Simulation summary

A Ga atom (bonded to 5 O at 1.80 to 2.07 Å) in non-crystalline In-Ga oxide of metal composition In:Ga = 2:1 (quenched, defect-free, sample ID 1) was studied in HSE06 on r2SCAN geometries (remark: such values missed their lab check; a learned potential made the glass), where its quadrupole coupling C_Q of ⁷¹Ga equals -16.8 MHz.
Within HSE06 on r2SCAN geometries, a Ga atom (bonded to 5 O; 3.53 Å from the defect) at interstitial H (charge +1; as a hydroxyl; nearest metals Zn at 2.5 Å, Zn at 2.5 Å, In at 2.8 Å, Zn at 3.4 Å and In at 3.5 Å) in low-density non-crystalline InGaZnO4 (mass density 5.53 g/cm³) (remark: such values missed their lab check; a learned potential made the glass) is found to have a quadrupole coupling C_Q of ⁷¹Ga of -14.3 MHz.
A Ga atom (bonded to 4 O; 3.80 Å from the defect) at an O vacancy holding one H (charge +1; as H on metal; the missing O was bonded to 2 In, 1 Ga and 1 Zn; nearest metals Ga at 1.9 Å, Zn at 2.5 Å, In at 2.7 Å, In at 3.1 Å and In at 3.6 Å) in amorphous In-Ga-Zn oxide (In:Ga:Zn = 3:2:1) was studied in LAK on r2SCAN geometries (remark: such values missed their lab check; a learned potential made the glass), where its quadrupole coupling C_Q of ⁷¹Ga equals -14.6 MHz.
Within LAK on r2SCAN geometries, a Ga atom (bonded to 5 O; 3.70 Å from the defect) at an O vacancy holding one H (charge +1; as H on metal; the missing O was bonded to 2 In and 1 Ga; nearest metals Ga at 1.9 Å, In at 2.2 Å, In at 2.4 Å, Ga at 3.0 Å and Ga at 3.4 Å) in non-crystalline In-Ga oxide of metal composition In:Ga = 1:2 (remark: such values missed their lab check; a learned potential made the glass) is found to have a quadrupole coupling C_Q of ⁷¹Ga of 26.0 MHz.
A Ga atom (bonded to 5 O; 3.67 Å from the defect) at an O vacancy (charge +2; the missing O was bonded to 2 In and 2 Zn; nearest metals Zn at 2.3 Å, In at 2.5 Å, Zn at 2.6 Å, In at 3.1 Å and In at 3.3 Å) in amorphous In-Ga-Zn oxide (In:Ga:Zn = 4:2:3) was studied in HSE06 on r2SCAN geometries (remark: such values missed their lab check; a learned potential made the glass), where its quadrupole coupling C_Q of ⁷¹Ga equals 15.9 MHz.
A Ga atom (bonded to 4 O at 1.81 to 1.90 Å) (the higher in coupling of 2 such) in a-In–Ga–Zn–O with cation ratio In:Ga:Zn = 1:3:2 (quenched, defect-free, sample ID 7) was studied in DFT (r2SCAN) (remark: such values missed their lab check; a learned potential made the glass), where its quadrupole coupling C_Q of ⁷¹Ga equals 19.6 MHz and its field-gradient asymmetry η equals 0.26.
Within HSE06 on r2SCAN geometries, a Ga atom (bonded to 5 O; 3.25 Å from the defect) at interstitial H (charge -1; as H on metal; nearest metals Ga at 1.6 Å, In at 1.9 Å, Ga at 2.7 Å, Zn at 3.1 Å and Ga at 3.2 Å) in a-In–Ga–Zn–O with cation ratio In:Ga:Zn = 2:2:1 (remark: such values missed their lab check; a learned potential made the glass; usually not the lowest form at this charge) is found to have a quadrupole coupling C_Q of ⁷¹Ga of -10.8 MHz.
A Ga atom (bonded to 4 O; 3.96 Å from the defect) at an O vacancy holding one H (charge -1; as H on metal; the missing O was bonded to 3 Ga; nearest metals Ga at 1.6 Å, Ga at 1.9 Å, Ga at 2.4 Å, Ga at 3.2 Å and Ga at 3.5 Å) in a-Ga2O3 was studied in LAK on r2SCAN geometries (remark: such values missed their lab check; a learned potential made the glass; metals trap two of the electrons, and in HSE06 such forms are almost never as stable as charge +1), where its quadrupole coupling C_Q of ⁷¹Ga equals -12.8 MHz.
Within HSE06 on r2SCAN geometries, a Ga atom (neighbours O at 1.83, 1.86 and 1.89 Å; H at 1.56 Å; nearest metal Zn at 2.99 Å; 1.56 Å from the defect) at interstitial H (charge -1; as H on metal; nearest metals Ga at 1.6 Å, Ga at 2.5 Å, In at 2.7 Å, Ga at 2.9 Å and Ga at 3.4 Å) in a-In–Ga–Zn–O with cation ratio In:Ga:Zn = 1:4:1 (remark: such values missed their lab check; a learned potential made the glass; usually not the lowest form at this charge) is found to have a quadrupole coupling C_Q of ⁷¹Ga of -21.1 MHz and a field-gradient asymmetry η of 0.79.
A Ga atom (bonded to 4 O; 2.93 Å from the defect) at an O vacancy (charge +2; the missing O was bonded to 1 In, 1 Ga and 2 Zn; nearest metals Zn at 2.0 Å, Zn at 2.3 Å, In at 2.6 Å, Ga at 2.9 Å and Ga at 3.2 Å) in a-In–Ga–Zn–O with cation ratio In:Ga:Zn = 5:1:3 was studied in LAK on r2SCAN geometries (remark: such values missed their lab check; a learned potential made the glass; includes a lasting rearrangement of the glass), where its quadrupole coupling C_Q of ⁷¹Ga equals 18.0 MHz.
Within DFT (r2SCAN), a Ga atom (bonded to 4 O; 3.54 Å from the defect) at interstitial H (charge -1; as H on metal; nearest metals In at 1.9 Å, In at 2.0 Å, Ga at 2.6 Å, In at 2.9 Å and Ga at 3.4 Å) in non-crystalline In-Ga oxide of metal composition In:Ga = 1:1 (remark: such values missed their lab check; a learned potential made the glass; usually not the lowest form at this charge; includes a lasting rearrangement of the glass) is found to have a quadrupole coupling C_Q of ⁷¹Ga of 26.6 MHz and a field-gradient asymmetry η of 0.53.
A Ga atom (neighbours O at 1.83, 1.86 and 1.92 Å; H at 1.56 Å; nearest metal Zn at 2.85 Å; 1.56 Å from the defect) at interstitial H (charge -1; as H on metal; nearest metals Ga at 1.6 Å, Zn at 2.6 Å, Zn at 2.9 Å, Zn at 3.0 Å and Zn at 3.0 Å) in a-In–Ga–Zn–O with cation ratio In:Ga:Zn = 1:1:4 was studied in HSE06 on r2SCAN geometries (remark: such values missed their lab check; a learned potential made the glass; usually not the lowest form at this charge), where its quadrupole coupling C_Q of ⁷¹Ga equals 22.5 MHz and its field-gradient asymmetry η equals 0.64.